Q: What does rVV10 give for a neutral S vacancy defect (Vac_S) (site 2 of 3) in rhombohedral Ga2In2S3Se in R3m (32-atom cell)?
A: The calculated largest energy gap near the Fermi level is 0.388 eV and the calculated electronic gap between occupied and empty levels is 0.388 eV.